DFT results

Crystal & Space group & Case & Method & Remark & Result \\
\hline
wurtzite AlN & P63mc & Mg on Al's site next to Y on Al's site, charge +1, spin 1, about C1 symmetry, nucleus: N with 2 Al at 1.88 to 1.91 Å, 1 Mg at 2.10 Å and 1 Y at 2.19 Å, with the most spin & HSE06 & - & ¹⁴N Fermi contact hyperfine constant 13.0 MHz; axial part b of the ¹⁴N hyperfine interaction (A∥ = a_iso + 2b) 16.5 MHz; ¹⁴N quadrupole coupling constant e²qQ/h 4.94 MHz; electric field gradient asymmetry parameter 0.18; atomic spin population (Voronoi partitioning) 0.735 electrons; s-orbital spin population in the atom's PAW sphere 0.019 electrons \\
hexagonal gallium nitride & - & complex formed by oxygen replacing nitrogen and lithium replacing gallium, charge 0, spin 1/2, about Cs symmetry, nucleus: N with 4 Ga at 1.95 to 1.96 Å, 2.99 Å from the atom with the most spin, mean of 2 alike & PBEsol on HSE06 geometries & - & ¹⁴N Fermi contact hyperfine constant 2.74 MHz; axial part b of the ¹⁴N hyperfine interaction (A∥ = a_iso + 2b) 2.68 MHz; ¹⁴N quadrupole coupling constant e²qQ/h 0.27 MHz; atomic spin population (Voronoi partitioning) 0.050 electrons \\
hexagonal boron nitride & - & complex formed by the hydrogen interstitial and silicon replacing boron, at the measured lattice, charge +1, spin 1/2, about Cs symmetry, nucleus: N with 1 H at 1.03 Å, 2 B at 1.52 Å and 1 Si at 1.80 Å, 1.8 Å from the atom with the most spin & r2SCAN on HSE06 geometries & this charge is never the stable one; in a test radical the isotropic part was over 25% off the all-electron value & ¹⁴N Fermi contact hyperfine constant 40.1 MHz; axial part b of the ¹⁴N hyperfine interaction (A∥ = a_iso + 2b) 3.11 MHz \\